First-principles data

formula	space group	system	theory	remark	result
β-Si₃N₄(0001) with 6.0 OH/nm² and 6.0 NH/nm²	-	bis(acetylacetonato)dioxomolybdenum adsorbed, supercell area 1.50 nm², p_gas = 10 Pa	transition-state theory on rev-vdW-DF2//r2SCAN+rVV10	not checked against measurements; the slab has a lower form	log10 θ_mol,eq (fractional, non-reactive) at 250 °C -4.6
180° DW on (112̄0) in wurtzite-type Al₀.₉₁₇In₀.₀₈₃N	-	inversion domain boundary of armchair type, one random atomic arrangement on 240 sites, no configurational averaging	HSE06 on r2SCAN+rVV10 geometries	not checked against measurements	domain wall formation energy per unit area 278 mJ/m²; mean domain-wall motion barrier (rigid planar wall, one step) 311 mJ/m²
amorphous Al2O3 with 7.2 OH per nm²	-	surface Al atom (bonded to 5 O, and to F of the adsorbate; 2.1 Å below the adsorbate-free surface's top heavy atom) beside intact adsorbed CH2F2, coverage 0.90 per nm²	r2SCAN on r2SCAN+rVV10 geometries	one small patch, and a learned potential made the glass; the surface is metastable, as it has a lower form	Bader effective charge of aluminum in the ground state 2.52 e; q_Bader(Al) with the core hole (hole charge included) 2.97 e
LuNiGe	Pnma	cell setting with b < a < c	r2SCAN	-	unit-cell edge length a 6.709 Å; unit-cell parameter b 4.145 Å; c 7.160 Å
formation of solid molybdenum from MoI₄(g) and 2 H₂(g) with release of 4 HI(g)	-	-	r2SCAN+rVV10//rev-vdW-DF2	this method missed its lab check, putting depositions too far uphill	ZPE-uncorrected reaction energy (electronic energies only) 1.35 eV; reaction Gibbs energy at 200 °C with all gaseous species at partial pressures of 1 bar 0.62 eV; reaction Gibbs energy at 300 °C with all gaseous species at partial pressures of 1 bar 0.48 eV; reaction Gibbs energy at 400 °C with all gaseous species at partial pressures of 1 bar 0.36 eV
a-InGaZnO (In:Ga:Zn = 4:2:3)	-	O atom (bonded to 1 In, 1 Ga and 1 Zn; 2.93 Å from the defect) at an O vacancy holding one H (charge -1; as H on metal; the missing O was bonded to 1 In, 1 Ga and 1 Zn; nearest metals Zn at 1.8 Å, In at 1.8 Å, In at 2.8 Å, In at 2.9 Å and Ga at 3.1 Å)	r2SCAN	such values missed their lab check; a learned potential made the glass; metals trap two of the electrons, and in HSE06 such forms are almost never as stable as charge +1	¹⁷O C_Q 5.94 MHz; EFG asymmetry parameter η 0.63
fcc Ir symmetric tilt Σ5 (210)/[001] GB with P solute	-	0.83 nm² per solute atom	PBEsol	only its sign in r2SCAN was checked against measurements; the fracture surfaces are metastable	Rice-Wang change in work of separation per solute atom, solute left in its as-cleaved position (negative if embrittling) -1.49 eV
H-terminated Si(111) (one H per surface Si atom)	-	reaction Si-H* + ZrCl4 → Si-ZrCl3* + HCl (ligand exchange on a hydrogen-ended surface), computational cell spanning 1.15 nm^2	r2SCAN+rVV10	not checked against measurements	E(pre-reaction complex) − E(surface) − E(gas-phase reactant) -0.38 eV; reaction energy after byproduct desorption, relative to the separated reactants 1.45 eV; pre-desorption reaction energy E_rxn (vs. separated reactants) 1.28 eV; ΔE_des (gaseous product) 0.17 eV